MP2 (Psi4) run on formation of H3Sn–AlI–Cl by insertion of AlI into H3Sn–Cl finished: complex binding energy = 24.80 kJ/mol, insertion TS energy relative to isolated reactants = 14.92 kJ/mol, ΔrE = -185.64 kJ/mol
MP2 (Psi4) run on Al(CH3) + H3Si–OH insertion reaction finished: complex binding energy = 25.75 kJ/mol, insertion TS energy relative to isolated reactants = 9.14 kJ/mol, ΔrE = -170.10 kJ/mol
CCSD(T) at the basis limit run on the insertion of SiF(OH) into H3Si-OH finished: complex binding energy = 18.53 kJ/mol, insertion TS energy relative to isolated reactants = 33.46 kJ/mol, ΔrE = -155.78 kJ/mol
r2SCAN (Psi4) run on the insertion of AlCl into H3Si-NH2 finished: complex binding energy = 36.21 kJ/mol, insertion TS energy relative to isolated reactants = 36.52 kJ/mol, ΔrE = -138.56 kJ/mol